* SnSiO₄ (space group P2, No. 3): SevenNet-0+D3(BJ) (machine-learned potential) formation energy -2.12 eV per atom
* ScBi₂FeO₆ (space group R3, No. 146): PBEsol largest spin moment on one atom 3.938 μB